formula & symmetry & system & experiment & functional & remark & result \\
\hline
boron carbide & Cm & point defect Ti$_\text{i}$ & - & r2SCAN with HSE06 band edges & a lower state may be missing; less sure for a partly filled d or f shell; the host's gap may be too narrow & transition level ε(2+/1+) measured from the VBM 1.42 eV; transition level ε(2+/1+) measured down from the CBM 2.38 eV; transition level ε(1+/0) measured from the VBM 2.09 eV; transition level ε(1+/0) measured down from the CBM 1.71 eV; transition level ε(0/1-) measured from the VBM 2.59 eV; transition level ε(0/1-) measured down from the CBM 1.21 eV \\
2H-tungsten disulfide & P6$_3$/mmc & point defect Zn$_\text{W}$ & - & HSE06 & a lower state may be missing & transition level ε(0/1-) measured from the VBM 0.24 eV; transition level ε(0/1-) measured down from the CBM 1.35 eV; transition level ε(1-/2-) measured from the VBM 1.09 eV; transition level ε(1-/2-) measured down from the CBM 0.50 eV \\
4H-silicon carbide & - & nearest-neighbor B$_\text{C}$–F$_\text{i}$ pair, global-minimum configuration found for each charge state & - & HSE06 & not checked against measurements & transition level ε(1+/0) measured from the VBM 0.58 eV; linear pressure coefficient of ε(+1/0) − E$_{VBM}$ 5 meV/GPa; pressure derivative of the (+1/0) level depth below the conduction-band minimum -2 meV/GPa \\
gallium phosphide & - & point defect Sn$_\text{Ga}$ & GaP (F-43m): defect level below the conduction band = 0.065 eV (for Sn, donor, Ga site, optical or Hall), defect level below the conduction band = 65.5 meV, or 0.0655 eV (for Sn, donor, Ga site) & DD-RSH-CAM & a lower state may be missing; a charge may not be stable; this method missed its lab check & transition level ε(1+/0) measured from the VBM 2.21 eV; transition level ε(1+/0) measured down from the CBM 0.10 eV; transition level ε(0/1-) measured from the VBM 2.27 eV; transition level ε(0/1-) measured down from the CBM 0.04 eV \\
monoclinic hafnium oxide & - & nearest-neighbor F$_\text{O}$–N$_\text{O}$ pair, global-minimum configuration found for each charge state & - & HSE06 & not checked against measurements & transition level ε(0/1-) measured from the VBM 5.66 eV; linear pressure coefficient of ε(0/-1) − E$_{VBM}$ 14 meV/GPa; pressure derivative of the (0/-1) level depth below the conduction-band minimum -13 meV/GPa \\
m-zirconia & - & point defect S$_\text{O}$, 3-coordinate O site, mean O–Zr bond length 2.09 Å, spin-only moments 0 μB (charge +4) and 1 μB (charge +3) & - & HSE06 & it has rearranged away from the named sites; one charge is never the lowest (negative U) & transition level ε(4+/3+) measured from the VBM 2.36 eV; transition level ε(4+/3+) measured down from the CBM 2.93 eV \\
one Zn interstitial in porous carbon-doped oxide (SiCOH) with a methyl-to-Si ratio of 2/3 & - & lowest-energy site per supercell, averaged over supercells & - & PBEsol on r2SCAN geometries & not checked against measurements; the glass is a bond-switching model & transition level ε(2+/0) measured from the VBM 1.78 eV \\
free-standing GaS monolayer with Br at the S site & - & - & - & r2SCAN+rVV10 & such values missed their lab check & transition level ε(1+/0) measured from the VBM 1.87 eV; transition level ε(1+/0) measured down from the CBM 0.93 eV; vacuum-referenced (+1/0) charge transition level -4.62 eV; transition level ε(0/1-) measured from the VBM 2.10 eV; transition level ε(0/1-) measured down from the CBM 0.71 eV; vacuum-referenced (0/-1) charge transition level -4.40 eV \\